Calculated properties

When LiZnSb (P4/nmm) (+1% biaxial strain in the (100) plane) is calculated with DFT-PBE (remark: doubtful), the density of states within about 0.2 eV of the Fermi level is 0.076 states/eV per atom and the mean in-plane stress, positive in tension is 0.820 GPa.
We ran DFT-PBE on CoTe (P63/mmc) (remark: doubtful) and found that its density of states within about 0.2 eV of the Fermi level is 0.919 states/eV per atom and its mean Fermi velocity is 2.958 10⁵ m/s.
When NbMoN2 (P-3m1) is calculated with DFT-PBE, the density of states within about 0.2 eV of the Fermi level is 0.402 states/eV per atom.
We ran rVV10 on NbPtS2Se2 (C2/m) (on the lattice of TiPtS2Se2) and found that its density of states within about 0.2 eV of the Fermi level is 0.598 states/eV per atom.
When ordered Hf0.2Ti0.8N (Immm) (at 8 gigapascals) is calculated with DFT-PBE, the density of states within about 0.2 eV of the Fermi level is 0.401 states/eV per atom.
When MoVTe4 (P-6m2) (+0.75% biaxial strain in the (0001) plane) is calculated with rev-vdW-DF2, the density of states within about 0.2 eV of the Fermi level is 0.300 states/eV per atom, the spin polarisation near the Fermi level is -33.41 %, the largest spin moment on one atom is 0.860 μB, the energy relative to the unstrained cell is 1.132 meV/atom and the mean in-plane stress, positive in tension is 0.927 GPa.
We ran rev-vdW-DF2 on AuFeOS (R3m) (-1.2% biaxial strain parallel to (0001)) (remark: doubtful: the average over energy may be far from the value at the Fermi level itself, and can even change the other way) and found that its density of states within about 0.2 eV of the Fermi level is 0.437 states/eV per atom, its mean Fermi velocity is 2.762 10⁵ m/s and its spin polarisation near the Fermi level is -24.48 %.
When Ga2SbP2As (Imm2) is calculated with PBEsol+D3(BJ), the density of states within about 0.2 eV of the Fermi level is 0.155 states/eV per atom.
We ran DFT-PBE on Ta2SiGe (Immm) and found that its density of states within about 0.2 eV of the Fermi level is 0.475 states/eV per atom and its mean Fermi velocity is 6.628 10⁵ m/s.
When NbW2 (P-3m1) is calculated with PBEsol+SOC, the density of states within about 0.2 eV of the Fermi level is 0.795 states/eV per atom and the mean Fermi velocity is 5.387 10⁵ m/s.
We ran DFT-PBEsol on TiVCu3Cd3 (P4mm) (at the lattice parameters of TiVCu3In3) and found that its density of states within about 0.2 eV of the Fermi level is 0.858 states/eV per atom, its spin polarisation near the Fermi level is -13.68 % and its largest spin moment on one atom is 1.028 μB.
We ran DFT-PBEsol on ZnGeSn2N4 (I-4) (-1.6% biaxial strain in the (001) plane) and found that its density of states within about 0.2 eV of the Fermi level is 0.202 states/eV per atom, its energy relative to the unstrained cell is 3.231 meV/atom and its mean in-plane stress, positive in tension is -2.030 GPa.
When Pb3HgSTe3 (P3m1) is calculated with DFT-r2SCAN (remark: doubtful), the density of states within about 0.2 eV of the Fermi level is 0.147 states/eV per atom.
We ran DFT-PBE on LaLuNi2O6 (Imm2) (nonmagnetic calculation) and found that its density of states within about 0.2 eV of the Fermi level is 0.412 states/eV per atom and its energy relative to the ferromagnetic start is 55.56 meV per Ni atom.
When WPt (P4/mmm) (under uniaxial strain of -1.5% in the [110] direction) is calculated with DFT-PBE, the density of states within about 0.2 eV of the Fermi level is 0.722 states/eV per atom, the mean Fermi velocity is 4.595 10⁵ m/s, the energy relative to the unstrained cell is 2.320 meV/atom and the uniaxial stress, positive in tension is -3.075 GPa.
We ran DFT (LDA) on MnZnTe2 (R3m) (remark: not the ground state; doubtful) and found that its density of states within about 0.2 eV of the Fermi level is 0.471 states/eV per atom and its energy relative to the Pnnm structure is -4.70 meV/atom.
When Pb3Si5 (P3m1) is calculated with rev-vdW-DF2, the density of states within about 0.2 eV of the Fermi level is 0.262 states/eV per atom.
When ZrCu2Cd (Fm-3m) is calculated with DFT-PBE, the density of states within about 0.2 eV of the Fermi level is 0.354 states/eV per atom, the mean Fermi velocity is 5.366 10⁵ m/s, the shear modulus (Hill average) is 50.74 GPa, the Young's modulus (Hill average) is 132.7 GPa, the elastic constant C11 is 154.2 GPa and the elastic constant C12 is 95.63 GPa.
When a 2D form of GaSbSe3 is calculated with DFT-r2SCAN (remark: doubtful), the density of states within about 0.2 eV of the Fermi level is 0.214 states/eV per atom.
When CaCu5-type LaNi5 (-1% biaxial strain parallel to (0001)) is calculated with DFT (LDA), the density of states within about 0.2 eV of the Fermi level is 0.979 states/eV per atom, the spin polarisation near the Fermi level is -24.52 %, the largest spin moment on one atom is 0.288 μB, the energy relative to the unstrained cell is 2.381 meV/atom and the mean in-plane stress, positive in tension is -3.051 GPa.
We ran DFT (LDA) on Si5C4Ge (P3m1) and found that its density of states within about 0.2 eV of the Fermi level is 0.135 states/eV per atom.
When RuPd2Ni3Si3 (Amm2) ((001) biaxial strain, ε∥ = +3%, ε⊥ = 0) is calculated with DFT-r2SCAN, the density of states within about 0.2 eV of the Fermi level is 0.499 states/eV per atom.
When melonite (NiTe2) (-1.5% biaxial strain parallel to (10-10)) is calculated with PBE+D3(BJ), the density of states within about 0.2 eV of the Fermi level is 0.522 states/eV per atom, the mean Fermi velocity is 6.254 10⁵ m/s, the energy relative to the unstrained cell is 3.878 meV/atom and the mean in-plane stress, positive in tension is -1.920 GPa.
When NbTaSe2Te2 (P-6m2) is calculated with DFT-PBEsol, the density of states within about 0.2 eV of the Fermi level is 1.054 states/eV per atom.